{"compound": "gas-phase dissociative ionization e⁻ + NiMe2 → NiMe + CH3⁺ + 2 e⁻", "method": "r2SCAN-D4//ωB97X-D3(BJ)", "remark": "not checked against measurements; a ground state's spin is unsure", "thermochemical threshold at 0 K [eV]": 12.08}
{"compound": "the reaction cyclo[CH(SiH)CHCHCHCH]* → (Cp)* + SiH* on Ru/Si-terminated CsCl-type RuSi(110)", "method": "RPBE//rev-vdW-DF2", "remark": "the saddle has no imaginary mode on a rigid slab", "activation energy from the adsorbed reactant [eV]": 0.71}